Simulation summary

With rev-vdW-DF2//r2SCAN+rVV10, we obtain for the reaction Ge2H6(g) + H* → GeH3* + GeH4(g) (exchange with a surface group; the molecule's Ge atom gives one of its own H atoms to the leaving group, and takes the surface's) at a surface Ge atom on Ge(001)-2x1:H (2.56 nm² slab cell) (remark: not checked against measurements) a forward reaction barrier from the adsorbed state of 1.43 eV, a TS energy vs. separated reactants of 1.10 eV, an E_b,rev referenced to the adsorbed products of 1.60 eV and an overall kinetic barrier for reaction and desorption (largest cumulative climb between any state and a later one) of 1.43 eV. Calculations on the reaction O-H* + GeH4 → O-GeH3* + H2 on amorphous SiO2 with 4.1 OH per nm² (1.45 nm² cell) with ωB97M-V//r2SCAN+rVV10 (remark: r2SCAN+rVV10 missed its lab check on barriers; one patch of a glass that a learned potential made; the adsorbed and transition states count from slightly different forms of the surface; the slab has a lower form) yield a transition-state energy relative to the adsorbed state of 1.80 eV. Calculations on the reaction O-H* + Ru(PhEt)(Et-chd) → O-Ru(PhEt)(Et-chd·H)* (Ru(PhEt)(Et-chd) = (1-ethyl-1,4-cyclohexadiene)(ethylbenzene)ruthenium) on amorphous Al2O3 film surface with an areal OH density of 7.2/nm² (lateral cell area: 1.11 nm²) with r2SCAN+rVV10 (remark: this method missed its lab check on barriers; a lower path may exist; crowded by its periodic images; one patch of a glass that a learned potential made; the slab has a lower form) yield a transition-state energy relative to the adsorbed state of 1.49 eV and an apparent activation energy relative to the separated reactants of 0.27 eV. Calculations on the reaction HBpin → B(pin)* + H* (HBpin = pinacolborane) on Cu(111) (clean surface) (lateral cell area: 0.88 nm²) with rev-vdW-DF2//r2SCAN+rVV10 (remark: r2SCAN+rVV10 missed its lab check on barriers) yield a transition-state energy relative to the adsorbed state of 0.51 eV and an apparent activation energy relative to the separated reactants of 0.04 eV. With r2SCAN+rVV10, we obtain for the reaction Ru(tmm)(CO)3 → Ru(tmm)(CO)2* + CO* (Ru(tmm)(CO)3 = tricarbonyl(trimethylenemethane)ruthenium) on Ru(0001) with a (2×2) overlayer of 0.25 ML O in hcp hollow sites (lateral cell area: 1.01 nm²) (remark: this method missed its lab check on barriers) a transition-state energy relative to the adsorbed state of 0.56 eV and an apparent activation energy relative to the separated reactants of -2.82 eV. Calculations on the ligand transfer F* + SiCl4 → Cl* + SiFCl3, which hands Cl to the added Al atom (originally bonded to 5 F) on α-AlF3(01-12) decorated with a single added AlF3 unit (lateral cell area of 1.92 nm²) with ωB97M-V//r2SCAN+rVV10 (remark: r2SCAN+rVV10 missed its lab check on barriers; a higher saddle may lie on the way; the barrier may be largely the molecule's release from another site) yield an intrinsic barrier from the adsorbed state of 1.19 eV, an E_TS relative to the separated reactants of 0.49 eV and a reverse barrier height referenced to the adsorbed products of 0.95 eV. Calculations on the reaction SiH4 → SiH3* + H* on amorphous HfO2 film surface with an areal OH density of 6.7/nm² (lateral cell area: 1.19 nm²) with HSE06-D3(BJ)//r2SCAN+rVV10 (remark: r2SCAN+rVV10 missed its lab check on barriers; a higher saddle may lie on the way; one patch of a glass that a learned potential made; other bonds change too; the saddle covers only part of the step) yield a transition-state energy relative to the adsorbed state of 0.85 eV and an apparent activation energy relative to the separated reactants of 0.34 eV. Calculations on the etch step (*Ge)(*Si)SiF2 + HF(g) → (*Si)SiF3 + *GeH (HF breaking the Si-Ge back bond; once the site has reacted with 1 HF) on Si0.5Ge0.5(100)-(2×1), with one H on each dimer atom (at a site where one Si atom starts bonded to F at 1.60, F at 1.60, Si at 2.35, Ge at 2.38 Å, 1.22 nm² cell) with HSE06-D3(BJ)//r2SCAN+rVV10 (remark: r2SCAN+rVV10 missed its lab check on barriers; one random arrangement of the alloy) yield an intrinsic barrier from the adsorbed state of 1.52 eV, an E_TS relative to the separated reactants of 1.38 eV, an energy barrier for the back reaction of 2.27 eV and an overall barrier (largest rise from any state to a later one) of 1.52 eV. With HSE06-D3(BJ)//r2SCAN+rVV10 with a ωB97M-V cluster correction, we obtain for the etch step (*N)2(*NH)SnF + H2O(g) → (*N)2SnF(OH)···*NH2 (H2O adding across the Sn-N back bond (to *NH); Sn in place of the reacting Si atom) on β-Si3N4(0001) with 6.0 NH2 and 6.0 NH per nm² (1.50 nm² cell) (remark: r2SCAN+rVV10 missed its lab check on barriers) a ΔE‡ relative to the adsorbed reactants of 0.72 eV, an E_TS (relative to separated reactants) of 0.25 eV, an energy barrier for the reverse reaction of 1.05 eV and an overall energy barrier (largest rise from any state to a later one) of 0.72 eV. With HSE06-D3(BJ)//r2SCAN+rVV10, we obtain for the reaction O-H* + SiMe3(NMe2) → O-SiMe3* + HNMe2 (first ligand exchange) on Si(100)-(2×1) with 0.5 ML OH and 0.5 ML H, one of each per dimer, every OH on the same side of the dimer row (1.18 nm² slab cell) (remark: r2SCAN+rVV10 missed its lab check on barriers) a forward reaction barrier from the adsorbed state of 0.60 eV, a TS energy vs. separated reactants of -0.25 eV, an E_b,rev referenced to the adsorbed products of 1.11 eV and an overall kinetic barrier for reaction and desorption (largest cumulative climb between any state and a later one) of 0.60 eV. Calculations on the etch step *PtCl + *Cl → PtCl2(g) (the Pt is an adatom, and takes Cl from the terrace) on Pt(111) with a terrace Cl coverage of 5.6 nm⁻² (lateral cell area of 1.07 nm²) with RPBE//r2SCAN+rVV10 (remark: not checked against measurements; its electronic state is in doubt; the saddle may be that of another motion) yield an activation barrier of 0.10 eV and a reverse barrier height referenced to the adsorbed products of 0.20 eV. With r2SCAN+rVV10, we obtain for the etch step *IrF2 + *F → IrF3(g) (the Ir is an adatom, and takes F from the terrace) on Ir(111) with 1.0 F per nm² on its terrace (1.02 nm² cell) (remark: not checked against measurements; a higher saddle may lie on the way; the saddle may be that of another motion) an activation barrier of 0.13 eV and a reverse barrier height referenced to the adsorbed products of 0.61 eV. Calculations on the ligand transfer Cl* + HI → I* + HCl, which hands I to a top Ni atom (originally bonded to 5 Cl) on NiCl2(10-14) (1.44 nm² cell) with HSE06-D3(BJ)//r2SCAN+rVV10 (remark: r2SCAN+rVV10 missed its lab check on barriers; the saddle may be that of another motion) yield an intrinsic barrier from the adsorbed state of 1.03 eV, an E_TS relative to the separated reactants of 0.60 eV and a reverse barrier height referenced to the adsorbed products of 1.07 eV. Calculations on the reaction HfCl4 → HfCl3* + Cl* (dissociative adsorption) on uncovered TiN(100) surface (1.16 nm² slab cell) with RPBE//r2SCAN+rVV10 (remark: r2SCAN+rVV10 missed its lab check on barriers; its electronic state is in doubt) yield a forward reaction barrier from the adsorbed state of 1.42 eV, a TS energy vs. separated reactants of 0.06 eV and an activation energy for the back reaction of 0.15 eV. With r2SCAN+rVV10, we obtain for the reaction C4H9* + H2O → C4H10 + OH* at a full inhibitor layer of butanethiol (bound by BuSH → C4H9* + S* + ½ H2; 2.7 per nm²) on W(110) (clean surface) (lateral cell area: 1.48 nm²) (remark: this method missed its lab check on layers' densities and losses; includes a rearrangement of the surface) a transition-state energy relative to the adsorbed state of 0.88 eV. With rev-vdW-DF2//r2SCAN+rVV10, we obtain for the reaction GeH4(g) → GeH3* + H* (dissociative adsorption) at the two atoms of one dimer (bare Si and bare Si) on clean Si(001)-2×1, with one P atom just under the site (2.36 nm² cell) (remark: r2SCAN+rVV10 missed its lab check on barriers) a forward reaction barrier from the adsorbed state of 0.35 eV, a TS energy vs. separated reactants of 0.01 eV and an activation energy for the back reaction of 2.19 eV. With rev-vdW-DF2//r2SCAN+rVV10, we obtain for the reaction Sn (adatom) + Sb (top layer) → Sn (top layer) + Sb (adatom) (an adatom's exchange into the top layer) on clean Sb-terminated Si(001)-(2×1) (2.36 nm² slab cell) (remark: not checked against measurements; a spin crossing wasn't calculated; the path was followed in a higher electronic state) an activation barrier of 0.98 eV and an activation energy for the back reaction of 0.18 eV. With r2SCAN+rVV10, we obtain for the reaction SiHCl3(g) → SiHCl2* + Cl* (dissociative adsorption) at the two atoms of one dimer (bare Si and bare Si) on H-terminated Si0.75Ge0.25(001)-(2×1) apart from the reaction site, pseudomorphically strained to Si (−1.0%) (2.36 nm² slab cell) (remark: this method missed its lab check on barriers; one random arrangement of the alloy) a forward reaction barrier from the adsorbed state of 0.19 eV, a TS energy vs. separated reactants of -0.15 eV, an activation energy for the back reaction of 2.25 eV and an overall energy barrier (largest rise from any state to a later one) of 0.19 eV. With HSE06-D3(BJ)//r2SCAN+rVV10, we obtain for the reaction PH3(g) → PH2* + H* (dissociative adsorption; PH2 goes to the Ga atom and H to the As atom) at two bonded surface atoms (bare Ga and bare As) on clean (110) face of In0.5Ga0.5As (1.46 nm² slab cell) (remark: r2SCAN+rVV10 missed its lab check on barriers; one random arrangement of the alloy) a forward reaction barrier from the adsorbed state of 1.39 eV, a TS energy vs. separated reactants of 0.49 eV and an activation energy for the back reaction of 1.15 eV. With RPBE//r2SCAN+rVV10, we obtain for the reaction Ru(EtCp)2 → C14H17Ru* + H* (by C-H scission; Ru(EtCp)2 = bis(ethylcyclopentadienyl)ruthenium) on bare WC(0001), ending in W (0.88 nm² cell) (remark: r2SCAN+rVV10 missed its lab check on barriers; crowded by its periodic images; the adsorbed molecule has a nearly broken bond) a transition-state energy relative to the adsorbed state of 0.49 eV. With optB88-vdW//r2SCAN+rVV10, we obtain for the reaction pyrrole → C4H4N* + H* (by C-H scission) on bare Mo(110) (1.12 nm² cell) (remark: r2SCAN+rVV10 missed its lab check on barriers) a transition-state energy relative to the adsorbed state of 0.89 eV and an apparent activation energy relative to the separated reactants of -1.23 eV. With r2SCAN+rVV10, we obtain for the reaction EtOH → OEt* + H* (by O-H scission; EtOH = ethanol) on bare Co(0001) (0.84 nm² cell) (remark: this method missed its lab check on barriers) a transition-state energy relative to the adsorbed state of 0.93 eV and an apparent activation energy relative to the separated reactants of 0.15 eV. With ωB97M-V//r2SCAN+rVV10, we obtain for the reaction O-H* + PCl3 → O-PCl2* + HCl on amorphous Si2N2O (1.7 NH2/nm², 3.4 OH/nm², 3.4 NH/nm²) (lateral cell area: 1.18 nm²) (remark: r2SCAN+rVV10 missed its lab check on barriers; its edge-sharing tetrahedra may be unusually reactive; one patch of a glass that a learned potential made; the slab has a lower form) a transition-state energy relative to the adsorbed state of 1.19 eV and an apparent activation energy relative to the separated reactants of 0.62 eV. Calculations on the etch step *Ti + *OH + HF(g) + HF(g) → *Ti-F + HF(g) + H2O(g) (HF turning OH into H2O, with a second HF as the proton's relay) on hydroxylated anatase TiO2(001), with 4.7 terminal OH per nm² (lateral cell area of 1.28 nm²) with rev-vdW-DF2//r2SCAN+rVV10 (remark: not checked against measurements) yield an intrinsic barrier from the adsorbed state of 0.43 eV and an E_TS relative to the separated reactants of -0.77 eV.